Calculated properties

dissociation of adsorbed CHCCHCCH into adsorbed CHCCHCC and H on Ru(0001)
functional: r2SCAN+rVV10//rev-vdW-DF2
remark: the same calculation in rev-vdW-DF2 missed its lab check
intrinsic activation energy of the surface step, from the adsorbed reactant: 0.86 eV

freestanding HfO2 membrane with (112) faces and 8 cation layers, derived from the tetragonal P42/nmc polymorph, Miller indices referred to a 3.6 × 3.6 × 5.2 Å cell, 3 H2O adsorbed per 36 Å² surface cell on each side
functional: r2SCAN on r2SCAN+rVV10 geometries
remark: not checked against measurements; it may have no barrier to the lower form; some molecules are loosely bound and turn easily; sensitive to the arrangement of H; only metastable
magnitude of the vacuum-level offset between the two faces: 0.00 eV

wurtzite AlN doped with Y (16.7% of all cation sites), with the dopants filling adjacent c-planes in sequence, Al40Y8N48 cell at its equilibrium lattice parameters
functional: r2SCAN+rVV10
V per cation: 23.00 Å^3
c-to-a ratio: 1.614
⟨u⟩: 0.3801

Sc,Nb-codoped polar orthorhombic ZrO2 (Pca2₁) with 12.5% Sc and 12.5% Nb on the cation sites, 0 GPa, one Zr24Sc4Nb4O64 quasirandom supercell, spatially uniform +P to −P switching, tetragonal pathway
functional: GGA-PBEsol
remark: not checked against measurements
polarisation switching barrier: 40.1 meV per formula unit
end-point energy difference of the switching path (final minus initial) at fixed dopant arrangement: -0.5 meV per formula unit
Psp (half the switching charge along c): 55.3 μC cm⁻²

SiMe3Cl adsorbed on bare monoclinic ZrO2(-111), coverage 0.75 per nm², intact
functional: r2SCAN+rVV10
remark: at best metastable, as a reacted form is lower in r2SCAN+rVV10
shortest Cl-Zr bond length between adsorbate and surface: 2.99 Å
largest Si-Cl bond length change, adsorbed minus free molecule: 0.045 Å
largest Si-C bond length change, adsorbed minus free molecule: -0.011 Å

SiH4 on the Ti-ended clean TiN(111) slab, coverage 1.08 per nm², reacted: split into SiH2 (on Ti) and 2 × H (on Ti), 2 Si-H bonds opened
functional: rev-vdW-DF2
remark: may include a change of the slab's magnetic state
shortest Si-Ti bond length between adsorbate and surface: 2.45 Å

In-Ga-O in the amorphous phase (In:Ga at. ratio 3:1), O atom (neighbours In at 2.06 Å (which has 5 O), In at 2.07 Å (5 O), In at 2.14 Å (5 O); 1.8 Å from the defect) at an O vacancy holding one H (charge 0; as H on metal; the missing O was bonded to 4 In; nearest metals In at 1.9 Å, In at 2.0 Å, In at 2.4 Å, In at 3.8 Å and In at 3.8 Å)
functional: HSE06 on r2SCAN geometries
remark: not checked against measurements; a learned potential made the glass; it may ionize in a larger cell; this form is never the stable one in HSE06
¹⁷O a_iso: -52.7 MHz
smallest-magnitude ¹⁷O A-tensor principal component: -46.3 MHz
intermediate-magnitude principal value of the ¹⁷O hyperfine tensor: -46.8 MHz
¹⁷O HFC tensor principal value of greatest magnitude: -65.0 MHz

reaction Mo(CH2CHCH2)Cp(CO)2(g) + 9 O2(g) → Mo(s) + 10 CO2(g) + 5 H2(g)
functional: optB88-vdW//rev-vdW-DF2
remark: this method missed its lab check, putting depositions too far uphill
ΔE_elec of reaction: -36.43 eV
reaction Gibbs energy at 200 °C with all gaseous species at partial pressures of 1 bar: -39.58 eV
reaction Gibbs energy at 300 °C with all gaseous species at partial pressures of 1 bar: -40.12 eV
reaction Gibbs energy at 400 °C with all gaseous species at partial pressures of 1 bar: -40.66 eV

gaseous SeHEt, name: ethylhydridoselenium
functional: binary-encounter-Bethe (BEB) theory on Hartree-Fock orbitals with an ωB97M-V threshold
remark: not checked against measurements
total electron-impact ionization cross section at 10 eV: 0.313 Å²
total electron-impact ionization cross section at 12 eV: 0.872 Å²
total electron-impact ionization cross section at 15 eV: 2.03 Å²
total electron-impact ionization cross section at 20 eV: 4.39 Å²
total electron-impact ionization cross section at 30 eV: 7.55 Å²
total electron-impact ionization cross section at 50 eV: 9.90 Å²

α-cristobalite SiO2(101) surface with a single-silanol density of 4.9 nm⁻², reaction O-SiH2(NHtBu)* + H2O + H2O → O-SiH2(OH)* + tBuNH2 + H2O (co-reactant's ligand exchange; following O-H* + SiH2(NHtBu)2 → O-SiH2(NHtBu)* + tBuNH2; the grafted Si is bonded to one O of the surface), 1.63 nm² surface cell
functional: transition-state theory on r2SCAN+rVV10
remark: this method missed its lab check on barriers; a higher saddle may lie on the way; a lower path may exist; the products lie above the transition state
log10 of the rate constant in s⁻¹ from the adsorbed state at 100 °C: 0.1
log10 of the rate constant in s⁻¹ from the adsorbed state at 200 °C: 2.4
log10 of the rate constant in s⁻¹ from the adsorbed state at 300 °C: 4.0
log10 of the rate constant in s⁻¹ from the adsorbed state at 400 °C: 5.0

amorphous In-Ga-Zn oxide (In:Ga:Zn = 1:1:2), Zn atom (bonded to 4 O; 3.79 Å from the defect) at an O vacancy (charge 0; the missing O was bonded to 2 Ga and 1 Zn; nearest metals Ga at 1.6 Å, Ga at 1.6 Å, Zn at 2.4 Å, Zn at 3.2 Å and Zn at 3.6 Å)
functional: r²SCAN
remark: such values missed their lab check; a learned potential made the glass
C_Q (e²qQ/h) of ⁶⁷Zn: 13.8 MHz
EFG asymmetry parameter η: 0.80

4H-SiC (P63mc), Rh on Si's site, on the hexagonal site of Si, net spin 2 μB at charge -1 and 3 μB at charge -2
functional: HISS
ΔQ in the one-dimensional configuration coordinate diagram (-1/-2): 0.64 amu^½ Å
ΔR_max between charge states -1 and -2: 0.09 Å

an isolated pair of neutral Be and Sr atoms, lowest electronic state found, head-on collision, by centre-of-mass energy
functional: scalar-relativistic PBE0
remark: not checked against measurements
internuclear separation at closest approach for E = 1000 eV: 0.3439 Å
internuclear separation at closest approach for E = 3000 eV: 0.2009 Å

the aqueous cleavage of the Si-Si bond of Si(OH)F2-SiH3 (a cluster model of silicon) by F⁻, 3 further explicit waters, etchant at 1 mol/L, associative path
functional: r2SCAN-D4/SMD//B3LYP-D4
remark: this method missed its lab check; the change with temperature is unreliable
decadic logarithm of the Eyring–Polanyi rate per bond in s⁻¹ at 80 °C with etchant at 1 mol dm⁻³: 2.9

reaction NiCp2* → Ni(Cp)* + (Cp)* on Ni-terminated δ-Ni2Si(100) (axes b < a < c)
functional: r2SCAN+rVV10//rev-vdW-DF2
remark: the same calculation in rev-vdW-DF2 missed its lab check; DFT didn't follow the whole path; the saddle is mainly another motion than the bond's breaking
intrinsic activation energy of the surface step, from the adsorbed reactant: 0.71 eV
ETS relative to the gas-phase reactant: -0.89 eV

amorphous In-Zn oxide (In:Zn = 1:1), O atom (bonded to 3 In and 1 Zn; 3.32 Å from the defect) at an O vacancy (charge +2; the missing O was bonded to 3 In and 2 Zn; nearest metals In at 2.0 Å, In at 2.4 Å, Zn at 2.5 Å, Zn at 2.7 Å and In at 2.7 Å)
functional: r²SCAN
remark: not checked against measurements; a learned potential made the glass; without the cell's charged background, about 0.2 eV higher per unit of positive charge; with the core hole its sign may differ
initial-state oxygen 1s core-electron binding energy minus its mean value in the film without defects: -0.06 eV
change in the atom's initial-state O 1s binding energy on introducing the defect: -0.13 eV

alpha-GeSe (Pnma), interstitial Co
functional: r2SCAN+rVV10
remark: this charge state isn't settled
nearest-neighbour Co–Ge distance, charge state +2: 2.27 Å
nearest-neighbour Co–Ge distance, charge state +1: 2.29 Å
nearest-neighbour Co–Ge distance, charge state 0: 2.31 Å
nearest-neighbour Co–Ge distance, charge state -1: 2.26 Å

TaN(001)/monoclinic HfO2(001)/TaN(001), O atom (bonded to 3 Hf at 2.00 to 2.12 Å; 3.4 Å into the monoclinic HfO2(001) from the electrode's outer plane) in a stack
functional: r²SCAN
remark: one small model of the interface; the stack has a lower, rebuilt form
Bader charge on O in the ground state: -1.34 e
screening charge (electrons gained) on the core-hole atom in bands within roughly 1 eV of EF: 0.00

Li3Ga2 (R-3m, No. 166)
functional: r²SCAN
a-axis length of the hexagonal cell: 4.325 Å
c (hexagonal axes): 13.789 Å

a-InGaZnO (In:Ga:Zn = 5:1:6), O atom (bonded to 1 In and 2 Zn; 2.72 Å from the defect) at interstitial H (charge -1; as H on metal; nearest metals Zn at 1.7 Å, Zn at 1.7 Å, Ga at 2.8 Å, Zn at 3.0 Å and In at 3.1 Å)
functional: HSE06 on r2SCAN geometries
remark: such values missed their lab check; a learned potential made the glass; usually not the lowest form at this charge
¹⁷O quadrupole coupling constant (C_Q): 3.92 MHz

O at an interstitial site in amorphous Ga-Zn oxide (Ga:Zn = 1:1 at. ratio), charge 0, as a peroxide ion, with O bonded to Ga at 1.88 Å, Zn at 1.99 Å, and O bonded to Zn at 1.98 Å, Zn at 1.98 Å
functional: r²SCAN
remark: a learned potential made the glass
internuclear separation of the bonded O–O pair: 1.480 Å
ω_max of the defect (harmonic, host fixed): 885 1/cm
average Bader charge of those O atoms: -0.71 e

a-InGaZnO (In:Ga:Zn = 3:1:2), O atom (bonded to 3 In; 3.12 Å from the defect) at an O vacancy (charge 0; the missing O was bonded to 2 In and 1 Ga; nearest metals In at 1.7 Å, In at 1.9 Å, Ga at 2.3 Å, In at 3.3 Å and In at 3.7 Å)
functional: r²SCAN
remark: not checked against measurements; a learned potential made the glass; it may ionize in a larger cell; with the core hole its sign may differ
initial-state oxygen 1s core-electron binding energy minus its mean value in the film without defects: 0.04 eV
change in the atom's initial-state O 1s binding energy on introducing the defect: -0.20 eV

gaseous InI⁺, doublet, cation of: indium monoiodide
functional: ωB97X-D3(BJ)
remark: the ion may have a lower form
Hirshfeld charge on In: 0.83 e
Hirshfeld charge on I: 0.17 e
spin population (Hirshfeld) of the indium atom: 0.54
spin population (Hirshfeld) of the iodine atom: 0.46

amorphous In-Ga-Zn oxide (In:Ga:Zn = 1:3:2), O atom (neighbours Ga at 1.82 Å (which has 4 O), Ga at 1.84 Å (4 O), Zn at 2.25 Å (5 O), Zn at 2.41 Å (5 O)), defect-free, quenched sample 2, 1 eV broadening, energy scale calibrated to ZnO's measured peak
functional: LAK with a full core hole on r2SCAN geometries
remark: such values missed their lab check; a learned potential made the glass
O K-edge XANES onset energy at σ = 0.25 Mb: 532.56 eV
center of gravity of the O K-edge absorption from 528 to 548 eV: 538.54 eV
location of the 1st of 3 maxima in the O K-edge absorption cross-section: 535.6 eV
position of the 2nd of 3 oxygen K-edge absorption peaks: 538.1 eV
O K-edge absorption peak energy (3rd of 3 peaks): 546.9 eV